DFT results

We ran r2SCAN+SOC on monoclinic K$_3$Th$_2$NpN$_6$ (No. 12) and found that its SOC-induced valence-band spin splitting is 0.00 meV, its spin-splitting parameter α of the valence band is 0.00 eV Å, its conduction-band spin splitting Δ$_c$ is 0.00 meV and its spin-splitting strength α in the conduction band is 0.00 eV Å. We ran r2SCAN+rVV10 on tetragonal Na$_2$HgGeS$_4$ (No. 82) and found that its principal component of the electric field gradient at the germanium site is 3.19 ×10²¹ V/m², its asymmetry parameter η of the Ge EFG tensor is 0.00, its absolute value of eQV_zz/h at the germanium nucleus is 15.1 MHz, its maximum germanium nuclear quadrupole resonance (NQR) frequency is 2.52 MHz, its principal component of the electric field gradient at the sulfur site is 13.4 ×10²¹ V/m² and its asymmetry parameter η of the S EFG tensor is 0.74. When triclinic BaHfSe$_3$ (No. 2) is calculated with r2SCAN+rVV10 shifted to the HSE06 gap, the n (E ∥ a, λ = 589 nm) is 1.73, the index of refraction at 59° to the b-axis for a wavelength of 589 nm is 2.81 and the principal refractive index at 589 nm (axis inclined 30° to c) is 2.83. When orthorhombic CsRbPb$_2$Bi$_2$ (No. 44) is calculated with r2SCAN+rVV10, the calculated min. direct gap is 0.39 eV and the calculated band gap with SOC is 0.20 eV. We ran r2SCAN on monoclinic Rh$_5$CuIn$_6$ (No. 10) and found that its Im ε$_{inter}$ at ħω = 0.5 eV is 61, its Im ε$_{inter}$ at ħω = 0.75 eV is 37, its Im ε$_{inter}$ at ħω = 1 eV is 19, its Im ε$_{inter}$ at ħω = 1.25 eV is 15, its Im ε$_{inter}$ at ħω = 1.5 eV is 14 and its Im ε$_{inter}$ at ħω = 2 eV is 13. We ran r2SCAN on tetragonal V$_4$Co$_5$ (No. 139) and found that its bulk modulus K is 189 GPa. When breathing pyrochlore LiInCr$_4$O$_8$ is calculated with r2SCAN+U, the maximum integrated spin magnetization within an atomic sphere is 2.42 Bohr magnetons and the energy difference E$_{non}$-AM − E$_{AM}$ between the most stable non-altermagnetic and altermagnetic orders is -1.9 meV per magnetic atom. We ran r2SCAN shifted to the HSE06 gap on rhombohedral KNaGa$_2$H$_8$ (No. 166) and found that its direct absorption onset at α = 1 μm⁻¹ is 6.30 eV, its calculated onset–gap separation (E$_{onset}$ − E$_{gap}$) is 0.72 eV, its direct absorption onset at α = 10 μm⁻¹ is 6.58 eV, its direct absorption coefficient at 589 nm is 0.00 per μm and its ideal solar conversion efficiency of a 0.5 micron thick PV cell without phonon-assisted absorption is 0.0 %. We ran r2SCAN+rVV10 shifted to the HSE06 gap on triclinic C$_{14}$H$_{13}$NO$_2$ (No. 2) and found that its principal refractive index at 589 nm (axis inclined 40° to c) is 1.59, its index of refraction at 18° to the a-axis for a wavelength of 589 nm is 1.95 and its index of refraction at 41° to the b-axis for a wavelength of 589 nm is 2.16. When LaMnB4 (Pbam) is calculated with r2SCAN, the B–B nearest-neighbor distance is 1.72 Å, the NN Mn–B separation is 2.31 Å and the NN La–B separation is 2.75 Å. When Sn2SbTe (I41/amd) is calculated with r2SCAN+rVV10, the spectral width of the hyperbolic regime is 0.18 eV and the avg. Im ε$_{inter}$ for λ from 800 to 2500 nm is 43. When monoclinic Yb$_2$CuOsO$_6$ (No. 12) is calculated with r2SCAN, the Yb spin moment magnitude (with SOC) is 0.49 Bohr magnetons, the Cu spin moment magnitude (with SOC) is 0.48 Bohr magnetons and the Os spin moment magnitude (with SOC) is 1.17 Bohr magnetons. We ran r2SCAN+U on monoclinic LaU$_2$O$_7$ (No. 11) and found that its mean La Bader volume is 17.3 Å³, its mean U Bader volume is 14.4 Å³ and its mean O Bader volume is 12.9 Å³. When monoclinic Cu$_{12}$Zn$_5$Ga$_2$ (No. 12) is calculated with r2SCAN, the average volume per atom is 12.6 Å³/atom. We ran HSE06 on V7Se12 (C2/m) and found that its calculated band-gap energy is 0.00 eV. We ran r2SCAN+U+rVV10 on tetragonal Rb$_2$MnBrCl$_5$ (No. 107) and found that its m$_e$* is 1.50 mₑ. We ran r2SCAN on orthorhombic CuCoSiS$_4$ (No. 74) and found that its electron effective mass m$_e$* along the c direction is 0.69 mₑ, its effective electron mass in the b direction is 0.79 mₑ and its electron effective mass along [100] is 0.87 mₑ. When trigonal Ni$_2$SnS$_3$ (No. 164) is calculated with r2SCAN, the net magnetic moment μ is 0.00 μB/atom. We ran r2SCAN on orthorhombic Sr$_2$Ru$_2$GeN (No. 71) and found that its CIELAB lightness is 75, its a* is 2, its b* value is 5 and its C* is 5. We ran r2SCAN+rVV10 on triclinic TeBr$_2$ (No. 1) and found that its energy separation ΔE to the next valence band is 0.59 eV. We ran r2SCAN+rVV10 on hexagonal YScH$_2$Br$_4$ (No. 187) and found that its energy separation ΔE to the next valence band is 0.53 eV. When orthorhombic Sc$_2$MnNiGa$_4$ (No. 38) is calculated with r2SCAN (remark: metallic, and in good metals electrons carry most of the heat), the Pugh ratio (K/G) is 1.68, the longitudinal sound velocity is 5.47 km s⁻¹, the shear-wave speed c$_s$ is 3.15 km s⁻¹, the v$_m$ is 3.50 km s⁻¹, the Debye temperature (Θ$_D$) is 413 K and the minimum lattice thermal conductivity κ$_{min}$ is 1.0 W/(m·K). When orthorhombic Ti$_{12}$Al$_3$Sn (No. 47) is calculated with r2SCAN, the local magnetic moment on Sn is -0.04 Bohr magnetons. When rhombohedral Rb$_2$BaP$_2$O$_7$ (No. 155) is calculated with r2SCAN, the m$_e$* is 0.53 mₑ. When trigonal NaBaYBr$_6$ (No. 163) is calculated with r2SCAN+rVV10, the average Na Bader charge is 0.87 e, the average Ba Bader charge is 1.60 e, the average Y Bader charge is 2.11 e and the average Br Bader charge is -0.76 e. We ran r2SCAN on tetragonal HfCuZn$_4$ (No. 123) and found that its plasma frequency ω$_p$ is 6.15 eV, its Fermi velocity v$_F$ (rms) is 7.89 ×10⁵ m/s, its resistivity–mean free path product (ρλ) is 10.8 ×10⁻¹⁶ Ω m², its lowest Drude plasma frequency is 4.41 eV, its ħω_p (max) is 6.85 eV and its ρλ product along the best axis is 8.64 ×10⁻¹⁶ Ω m². We ran r2SCAN on cubic TiTaMn$_4$ (No. 216) and found that its principal component of the electric field gradient at the titanium site is 1.02 ×10²¹ V/m², its asymmetry parameter η of the Ti EFG tensor is 0.00, its absolute value of eQV_zz/h at the titanium nucleus is 6.08 MHz, its maximum titanium nuclear quadrupole resonance (NQR) frequency is 1.30 MHz, its principal component of the electric field gradient at the tantalum site is -1.04 ×10²¹ V/m² and its asymmetry parameter η of the Ta EFG tensor is 0.00. When triclinic C$_{33}$H$_{24}$N$_4$ (No. 1) is calculated with r2SCAN+rVV10, the electron effective mass for density of states calculations is 2.5 mₑ, the N$_C$ (300 K) is 1e+20 cm⁻³, the ΔE to next CB is 0.11 eV, the effective mass (holes) is 4.0 mₑ, the density of states effective mass of holes is 4.8 mₑ and the 300 K effective density of valence-band states N$_V$ is 2.6e+20 cm⁻³. When monoclinic ScTi$_2$TaN$_4$ (No. 10) is calculated with r2SCAN, the Im ε$_{inter}$ at ħω = 0.5 eV is 98, the Im ε$_{inter}$ at ħω = 0.75 eV is 26, the Im ε$_{inter}$ at ħω = 1 eV is 12, the Im ε$_{inter}$ at ħω = 1.25 eV is 6.6, the Im ε$_{inter}$ at ħω = 1.5 eV is 4.1 and the Im ε$_{inter}$ at ħω = 2 eV is 2.6. We ran r2SCAN on orthorhombic InNb$_2$F$_{11}$ (No. 72) and found that its n(F 2p) per atom summed over filled states is 5.5 and its occupied F 2p band centre relative to the VBM is -4.56 eV. When rhombohedral Hf$_2$Fe$_3$Ir (No. 166) is calculated with r2SCAN, the plasma frequency ω$_p$ is 3.67 eV, the Fermi velocity v$_F$ (rms) is 3.80 ×10⁵ m/s, the resistivity–mean free path product (ρλ) is 14.6 ×10⁻¹⁶ Ω m², the lowest Drude plasma frequency is 3.65 eV, the ħω_p (max) is 3.68 eV and the ρλ product along the best axis is 14.1 ×10⁻¹⁶ Ω m². When cubic Rb$_2$NaAgF$_6$ (No. 225) is calculated with HSE06, the calculated min. direct gap is 2.89 eV.